| crystal | symmetry | system | functional | remark | result | expt. |
|---|---|---|---|---|---|---|
| MnZrO3 | R3c | - | PET-OMat-S (machine-learned potential) | not the ground state | bulk modulus K 160 GPa | - |
| WMoGe2Si2 | P4mm | - | PET-OMAD-S (machine-learned potential) | - | formation enthalpy -0.31 eV/atom | - |
| wurtzite AlN | - | (10-10) surface plane, 10.8 Å film | HSE06 | - | ionization energy 6.46 eV | AlN (P63mc): ionisation energy 9.5 eV (air-exposed epitaxial film, unchanged after sputter and anneal, synchrotron ARUPS) |
| PdAuIn8 | C222 | - | MACE-MPA-0 (machine-learned potential) | - | atomic volume 25.1 Å³ per atom | - |
| Rb2SnF6 | P-3 | neutral V_F center, 27-atom cell, from the pure elements | PBE+D3 | doubtful: it includes the strain energy of another functional's geometry | formation energy 4.64 eV | - |
| HfZrCN | R3m | (11-20) surface plane, 6.5 Å film | PBEsol | - | mean distance to the closest neighbouring atom 2.131 angstrom; film thickness (nucleus to nucleus) 4.802 angstrom; shortest interatomic distance 2.093 angstrom | - |
| beta-Co | - | (111) surface plane, 12.0 Å film | revPBE | - | electron work function 4.63 eV | Co (fcc, Fm-3m): work function 5 eV |
| Pt4S4TeSe3 | - | 2D sheet | r2SCAN | doubtful | electron affinity χ 5.06 eV | - |
| ZrSSe | P3m1 | 2D sheet, 2 layers | rSCAN | doubtful | electron affinity χ 5.27 eV | - |
| B2 IrAl | - | - | PBEsol | - | atomic volume 13.4 Å³ per atom | - |
| SnPtS4 | Imma | neutral Sn_Pt center, 24-atom cell | HSE06@PBE | - | computed max. energy gap near E_F 1.622 eV; computed HOMO-LUMO energy gap ΔE_HL 1.622 eV | - |
| PdPt2Co3O6 | C2/m | (010) surface plane, 4.2 Å film | PBEsol | - | surface energy per unit area 1.81 J/m² | - |